- LuH2, slab model of the (111) surface, about 14 Å thick, with I for the outermost H: GGA-PBE theoretical E_gap 0.00 eV
- ordered Ge0.25Si0.75O2 (space group P2/m, no. 10): r²SCAN theoretical E_gap 4.89 eV
- Bi3SbTe6 (space group Pm, no. 6), freestanding sheet, 2 layers: HSE theoretical E_gap 0.80 eV
- (11-20) ordered Si0.5Sn0.5 surface (space group P63/mmc, no. 194), 7.6 Å film: GGA-PBE theoretical E_gap 0.00 eV
- (110) ScPdZnAl surface (space group F-43m, no. 216), 4.5 Å film: GGA-PBEsol theoretical E_gap 0.00 eV
- marcasite-type FeSe2: HSEsol theoretical E_gap 1.58 eV; vs observed: band gap = 0.9 eV
- Si2N2O (space group Cmc21): HSE06@PBE theoretical E_gap 6.51 eV
- CuAu-ordered Ga2AsSb (space group P-4m2): B3LYP theoretical E_gap 0.00 eV; vs observed: GaAs0.5Sb0.5 (alloy, F-43m): band gap = 0.81 eV